Within DFT-LDA, Ga$_{3}$AuSr$_{2}$ [P-6m2] is found to have an atomic volume of 23.9 Å3/atom. Within DFT-LDA, chalcopyrite CdGeP$_{2}$ [I-42d] (remark: doubtful: it includes the strain energy of another functional's geometry) is found to have an E$_{form}$ of -0.09 eV atom⁻¹. In experiments on it, the formation enthalpy is -97.2 kJ/mol, or -0.252 eV/atom.